Simulation summary

* IrPd2Zn [I4/mmm]: LAK density of states within about 0.2 eV of the Fermi energy 1.131 states/eV per atom, average vF 2.146 10⁵ m/s
* InSbSe2Te [Cm]: rVV10 computed bandgap 0.0 eV